Simulation summary

| formula | symmetry | functional | calculated energy band gap [eV] |
|---|---|---|---|
| triclinic silver cadmium chloride Ag₅CdCl₁₂ | #2 | HSE06 | 1.4 |
| orthorhombic barium copper vanadium telluride BaCuVTe₃ | #63 | HSE06 | 0.0 |
| C6H8BrNO | P21/c | r2SCAN+rVV10 | 4.0 |
| monoclinic Ba₂GaSbO | #11 | HSE06 | 0.5 |